First-principles data

Within LDA, ScZr3N in Pm-3m, #221 is found to have a volume of 18 Å³/atom.
Within r2SCAN+SOC, Nb4Mo3Pt in Pmmm, #47 (+3% biaxial strain in the (001) plane) is found to have a volume of 17 Å³/atom.
YWN3 in Pm was studied in B1WC, where its calculated band gap equals 1.9 eV.
Within r2SCAN, KHfF5 in Immm, #71 is found to have a lowest optical phonon at the zone centre (negative if imaginary) of 30.45 cm⁻¹, a mean electronic relative permittivity of 1.848 and a long-wavelength refractive index (mean over directions) of 1.359.
Within r2SCAN, Ra2SrBr6 in P-62m, #189 is found to have a density of 5.492 g/cm³, a mean distance to the nearest neighbour of 3.326 Å, a lattice constant a of 8.663 Å, a lattice constant c of 4.741 Å and a mean distance from the Ra site to its 9 nearest neighbours of 3.473 Å.
Within SevenNet-0 (machine-learned potential), Sr2AgCuAs2 in P-6m2, #187 is found to have a formation energy of -0.8 eV/atom.
Within r2SCAN, BaAgAl2Si in Imm2, #44 (on the lattice of BaMgAl2Si) is found to have a phonon-limited resistivity at 300 K of 32 μΩ cm.
1T-PdSe2 in P-3m1 (-1% uniaxial strain along [0001]) was studied in PBEsol, where its density of states within about 0.2 eV of the Fermi level equals 0.415 states/eV per atom, its mean Fermi velocity equals 5.833 10⁵ m/s, its energy relative to the unstrained cell equals 0.392 meV/atom and its uniaxial stress, positive in tension equals -0.628 GPa.
Ti4RuPd in P4/mmm, #123 was studied in HISS, where its elastic constant C44 equals 94.03 GPa, its Poisson's ratio (Hill average) equals 0.272, its longitudinal speed of sound in a polycrystal equals 6.497 km/s, its transverse speed of sound in a polycrystal equals 3.636 km/s and its elastic Debye temperature equals 485.2 K.
CuHg2AlSe4 in I-42m, #121 was studied in r2SCAN, where its lowest optical phonon at the zone centre (negative if imaginary) equals 33.30 cm⁻¹.
MoSi2-type Ti2Pd in I4/mmm (+1.5% biaxial strain in the (110) plane) was studied in LDA, where its calculated band gap equals 0.0 eV.
Ag2Pt3Zn in P4/mmm, #123 was studied in PET-OMat-S (machine-learned potential), where its lowest optical phonon at the zone centre (negative if imaginary) equals 46.26 cm⁻¹.
Within PBEsol, Ca3BrCl5 in Amm2, #38 is found to have a static dielectric constant of 11.
YCsO2 in P6_3/mmc, #194 was studied in r2SCAN, where its lowest optical phonon at the zone centre (negative if imaginary) equals -76.03 cm⁻¹, its mean electronic relative permittivity equals 3.599 and its long-wavelength refractive index (mean over directions) equals 1.897.
YInN2 in P3m1 was studied in PBEsol, where its elastic constant C33 equals 104.2 GPa, its elastic constant C44 equals 44.66 GPa, its Poisson's ratio (Hill average) equals 0.359, its longitudinal speed of sound in a polycrystal equals 5.239 km/s, its transverse speed of sound in a polycrystal equals 2.454 km/s and its elastic Debye temperature equals 322.9 K.
ordered Sn0.125Si0.875 in Pmm2, #25 was studied in rSCAN, where its volume equals 22 Å³/atom.